{"formula": "NbS4Y", "sg": "I4_1/a, No. 88", "xc": "TM", "V/N [Å^3/atom]": 22.5}
{"formula": "Hg2Cd3S5", "sg": "R3m", "xc": "PET-OMat-S (machine-learned potential)", "remark": "without LO-TO splitting", "highest Γ-point phonon frequency [cm⁻¹]": 276}
{"formula": "Sn3Si2", "sg": "R-3m", "xc": "PBEsol", "DOS within ~0.2 eV of EF [states/eV per atom]": 0.067}
{"formula": "Al2In3PSb4", "sg": "R3m, No. 160", "case": "under biaxial strain of +1% in the (0001) plane", "xc": "PET-OMat-S (machine-learned potential)", "remark": "without LO-TO splitting", "highest Γ-point phonon frequency [cm⁻¹]": 401}